{"compound": "CGe5Si2", "space_group": "P3m1, no. 156", "system": "+1.5% strain applied along the [11-20] axis", "method": "GFN1-xTB (tight binding)", "DOS near E_F (about ±0.2 eV) [states/eV per atom]": 0.184, "strain energy [meV atom⁻¹]": 0.650, "axial stress under uniaxial loading (tensile positive) [GPa]": 0.718}
{"compound": "O2P2Te", "space_group": "I4/mmm, no. 139", "method": "LDA (VWN)", "DOS near E_F (about ±0.2 eV) [states/eV per atom]": 0.265}
{"compound": "Mg2Pt3Zr", "space_group": "P4/mmm, no. 123", "method": "r2SCAN+SOC", "remark": "doubtful", "DOS near E_F (about ±0.2 eV) [states/eV per atom]": 0.455}
{"compound": "In4Sr3", "space_group": "Immm, no. 71", "method": "DFT (PBEsol)", "remark": "doubtful: it relaxed to a cell whose proportions differ from the given one's by over 8%", "DOS near E_F (about ±0.2 eV) [states/eV per atom]": 0.480, "G_Hill [GPa]": 20.77, "aggregate Young's modulus Y (VRH) [GPa]": 50.95, "Voigt-Reuss-Hill Poisson ratio ν_VRH": 0.227, "polycrystalline longitudinal sound velocity [km/s]": 3.287, "transverse sound velocity v_t of the polycrystalline aggregate [km/s]": 1.954}
{"compound": "NbTi", "space_group": "Cmmm", "system": "on the lattice of NbAl", "method": "r2SCAN meta-GGA", "DOS near E_F (about ±0.2 eV) [states/eV per atom]": 1.551, "average v_F [10⁵ m/s]": 3.759, "polarization-averaged intraband plasma energy [eV]": 6.767, "⟨ρλ⟩ (orientational average) [10⁻¹⁶ Ω m²]": 4.936}
{"compound": "Heusler MgNi2In", "space_group": "Fm-3m", "method": "r2SCAN meta-GGA", "DOS near E_F (about ±0.2 eV) [states/eV per atom]": 0.589, "average v_F [10⁵ m/s]": 5.760, "polarization-averaged intraband plasma energy [eV]": 6.636, "⟨ρλ⟩ (orientational average) [10⁻¹⁶ Ω m²]": 7.565}
{"compound": "ordered Ta0.5Nb0.5MoP2", "space_group": "Pmm2, no. 25", "method": "HSE06 hybrid DFT", "DOS near E_F (about ±0.2 eV) [states/eV per atom]": 0.327, "G_Hill [GPa]": 146.1, "aggregate Young's modulus Y (VRH) [GPa]": 361.1, "Voigt-Reuss-Hill Poisson ratio ν_VRH": 0.236, "polycrystalline longitudinal sound velocity [km/s]": 7.157, "transverse sound velocity v_t of the polycrystalline aggregate [km/s]": 4.209}
{"compound": "Ga2Mg6N", "space_group": "Fm-3m, no. 225", "method": "DFT-LDA", "DOS near E_F (about ±0.2 eV) [states/eV per atom]": 0.429}
{"compound": "CaCu4P2", "space_group": "R-3m, no. 166", "method": "DFT (PBEsol)", "DOS near E_F (about ±0.2 eV) [states/eV per atom]": 0.214, "G_Hill [GPa]": 35.94, "aggregate Young's modulus Y (VRH) [GPa]": 96.77, "second-order elastic constant C11 [GPa]": 204.1, "second-order elastic constant C12 [GPa]": 97.14, "second-order elastic constant C13 [GPa]": 54.63}
{"compound": "MgPd5", "space_group": "Cmmm", "method": "DFT-LDA", "DOS near E_F (about ±0.2 eV) [states/eV per atom]": 1.005}
{"compound": "As2SSc3", "space_group": "P-3m1, no. 164", "system": "(0001) plane strained biaxially by +3.6%", "method": "rSCAN", "DOS near E_F (about ±0.2 eV) [states/eV per atom]": 0.330}
{"compound": "Al2As4In3N", "space_group": "Imm2, no. 44", "method": "r2SCAN+rVV10", "DOS near E_F (about ±0.2 eV) [states/eV per atom]": 0.017}
{"compound": "ZrAuZn4", "space_group": "P6/mmm", "method": "r2SCAN meta-GGA", "DOS near E_F (about ±0.2 eV) [states/eV per atom]": 0.392, "polarization-averaged intraband plasma energy [eV]": 5.355, "Drude plasma frequency for light polarized in the basal plane [eV]": 4.732, "intraband plasma energy for polarisation parallel to the c axis [eV]": 6.423, "⟨ρλ⟩ (orientational average) [10⁻¹⁶ Ω m²]": 12.08, "bulk resistivity × MFP, basal plane [10⁻¹⁶ Ω m²]": 14.78}
{"compound": "MoPt2-type Pt2V", "space_group": "Immm, no. 71", "method": "DFT (PBEsol)", "DOS near E_F (about ±0.2 eV) [states/eV per atom]": 0.677, "average v_F [10⁵ m/s]": 4.701, "polarization-averaged intraband plasma energy [eV]": 5.730, "⟨ρλ⟩ (orientational average) [10⁻¹⁶ Ω m²]": 8.328}
{"compound": "Ag8Cu", "space_group": "I4/mmm, no. 139", "method": "HSE06 hybrid DFT", "remark": "doubtful", "DOS near E_F (about ±0.2 eV) [states/eV per atom]": 0.223}
{"compound": "C2RhY", "space_group": "Amm2, no. 38", "system": "-2% strain applied along the [010] axis", "method": "r2SCAN+D3(BJ)-ATM+SOC", "DOS near E_F (about ±0.2 eV) [states/eV per atom]": 0.176, "strain energy [meV atom⁻¹]": 3.694, "axial stress under uniaxial loading (tensile positive) [GPa]": -4.460}